Computed values

Crystal	Space group	Case	Theory	Q_Ga (Bader, single atom at r = 3.8 Å from the defect centre) [e]	Q_N (Bader, single atom at r = 3.9 Å from the defect centre) [e]	Q_N (Bader, single atom at r = 4.4 Å from the defect centre) [e]	Q_N (Bader, single atom at r = 4.6 Å from the defect centre) [e]	Q_N (Bader, single atom at r = 4.7 Å from the defect centre) [e]
wurtzite GaN	P63mc	Al on Ga's site next to F on N's site, charge 0	r²SCAN	1.61	-1.61	-1.60	-1.61	-1.61